Simulation summary

ωB97M-V//ωB97X-D3(BJ) gives the dissociation of NiOCl⁻ into NiO and Cl⁻ in the gas phase (remark: not checked against measurements) a dissociation energy at 0 K of 3.33 eV.

ωB97M-V//r2SCAN+rVV10 predicts that tris(dimethylamino)silane adsorbed on amorphous Si3N4 with surface densities of 4.3 NH2 and 4.3 NH per nm² (in-plane cell area 1.16 nm²) (remark: not checked against measurements; one patch of a glass that a learned potential made; the reference surface relaxed to a lower form; the slab has a lower form) has a molecular adsorption energy (negative if bound) of -0.93 eV.